First-principles data

Calculations on Cu2KCs3P2 [Pm, #6] with r2SCAN+rVV10 yield an EFG tensor eigenvalue Vzz for K of 0.62 ×10²¹ V/m², an asymmetry parameter of the electric field gradient at K of 0.26, a size of the K NMR quadrupolar coupling CQ of 0.908 MHz, a position of the highest-frequency peak in the potassium NQR spectrum of 0.459 MHz, an EFG tensor eigenvalue Vzz for Cu of -10.8 ×10²¹ V/m² and an asymmetry parameter of the electric field gradient at Cu of 0.10.

With r2SCAN shifted to the HSE06 gap, we obtain for Rb2GeO2S [P-1, #2] a photon energy at which the direct absorption coefficient reaches 1 μm⁻¹ of 4.47 eV, a computed blueshift of the absorption onset from the bandgap of 0.28 eV, a photon energy at which the direct absorption coefficient reaches 10 μm⁻¹ of 5.65 eV, an α at 589 nm (direct transitions only) of 0.00 per μm and a theoretical maximum power conversion efficiency of a 0.5 μm thick solar cell from direct absorption of 0.0 %.

With r2SCAN, we obtain for La2CuGa [Pmmn] a volume per atom of 25 Å³/atom.

With r2SCAN+U, we obtain for MoFe3Sr4O12 [P4/mmm, #123] a number of 3d electrons per iron atom in filled states of 5.6, a centre of gravity of the occupied Fe 3d states with respect to the top of the valence band of -6.03 eV, a number of 4d electrons per molybdenum atom in filled states of 3.3, a centre of gravity of the occupied Mo 4d states with respect to the top of the valence band of -5.46 eV, a number of 2p electrons per oxygen atom in filled states of 5.1 and a centre of gravity of the occupied O 2p states with respect to the top of the valence band of -2.94 eV.

With r2SCAN, we obtain for ZnSr5 [P4/mmm, #123] a computed band gap of 0.0 eV.

With r2SCAN, we obtain for Zn4Pt3Mn [I4/mmm, #139] an on-site magnetic moment m_Mn of 3.89 Bohr magnetons.

With r2SCAN, we obtain for Cu12Hf [I4/mmm, #139] an interband contribution to ε2 at 0.5 eV of 173, an interband contribution to ε2 at 0.75 eV of 72, an interband contribution to ε2 at 1 eV of 39, an interband contribution to ε2 at 1.25 eV of 30, an interband contribution to ε2 at 1.5 eV of 19 and an interband contribution to ε2 at 2 eV of 15.

Calculations on Pd2La6C [P21/c, #14] with r2SCAN yield a volume dependence of the magnetic moment, ∂ln m/∂ln V of 1.38 and a bulk modulus of 38.1 GPa.

Calculations on Pt2PuSi2 [P4/nmm, #129] with r2SCAN yield a mean atoms-in-molecules (AIM) charge on Pu of 1.55 e, a mean atoms-in-molecules (AIM) charge on Pt of -1.69 e and a mean atoms-in-molecules (AIM) charge on Si of 0.91 e.

With r2SCAN, we obtain for AlGaTi [I41/amd, #141] a L* value of 77, a CIE a* of 1, a color parameter b* of 3 and a C*ab of 3.

Calculations on Bi3As [Pmm2, #25] with r2SCAN+rVV10 yield a number of 6s electrons per bismuth atom in filled states of 1.9, an EF-referenced center of mass of the occupied Bi 6s partial DOS of -10.95 eV, a number of 6p electrons per bismuth atom in filled states of 3.0, an EF-referenced center of mass of the occupied Bi 6p partial DOS of -2.91 eV, a number of 4s electrons per arsenic atom in filled states of 1.8 and an EF-referenced center of mass of the occupied As 4s partial DOS of -10.47 eV.

Calculations on Mn3Fe2CrP6O24 [P1, #1] with HSE06 yield a magnitude of the largest Fe magnetic moment within atomic spheres of 4.04 Bohr magnetons, a magnitude of the largest Mn magnetic moment within atomic spheres of 3.31 Bohr magnetons and a magnitude of the largest Cr magnetic moment within atomic spheres of 2.38 Bohr magnetons.

With r2SCAN+rVV10, we obtain for In3Te [Imm2, #44] a mean atoms-in-molecules (AIM) charge on In of 0.24 e and a mean atoms-in-molecules (AIM) charge on Te of -0.73 e.

Calculations on the 193Ir Mössbauer spectrum of Fe2CoIr3 [Cmmm] with r2SCAN yield a ⟨δ⟩ relative to Ir metal of 0.09 mm/s.

Calculations on GaInCa2S5 [Cmc21, #36] with r2SCAN yield a 44 component of the elastic stiffness tensor in Voigt notation of 27.0 GPa, a 55 component of the elastic stiffness tensor in Voigt notation of 33.6 GPa and a 66 component of the elastic stiffness tensor in Voigt notation of 28.8 GPa.

With r2SCAN, we obtain for LaFr3Sb2O6 [P-3m1, #164] an electron effective mass for density of states calculations of 6.8 m₀, a 300 K effective density of conduction-band states NC of 4.4e+20 cm^-3, a CB1–CB2 separation of 0.00 eV, an effective mass of holes of 1.7 m₀, a density of states effective mass of holes of 4.3 m₀ and an effective density of states in the valence band at 300 K of 2.2e+20 cm^-3.